DFT results

Crystal  Space group  Functional  Result
AgVP2Se6  P1  Meep, on r²SCAN with the gap of HSE06  365 nm extinction ratio as a wire-grid polarizer 14.0 dB; WGP transmittance at 365 nm 76 %
LaScPd<sub>2</sub>BiSb  P-4m2, #115  r2SCAN  bulk modulus B 87 GPa
CaAl<sub>2</sub>SiS<sub>6</sub>  Cccm, #66  r2SCAN  V/N 23.1 A^3/atom
Ba<sub>11</sub>InSb<sub>2</sub>As<sub>7</sub>  Iba2, #45  r²SCAN+rVV10  E<sub>f</sub> -1.29 eV per atom
Hg<sub>2</sub>TeF<sub>5</sub>  P4<sub>1</sub>2<sub>1</sub>2, #92  r²SCAN, from the optical spectrum  Drude plasma energy ħω_p 3.25 eV
CsNi2P2  I4/mmm  r2SCAN  net magnetic moment μ 0.00 μ_B/atom
Ga<sub>6</sub>ON<sub>5</sub>  R3m, #160  r2SCAN  calculated density 6.05 g/cm^3; energy relative to competing phases 34 meV per atom; crystal binding energy relative to isolated atoms 4.46 eV per atom
ordered Cd<sub>0.5</sub>Zn<sub>0.5</sub>GeP<sub>2</sub>  I-4, #82  ensemble Monte Carlo (on r²SCAN's valleys corrected by HSE06)  electron drift velocity at 100 kV/cm 0.72 10⁷ cm/s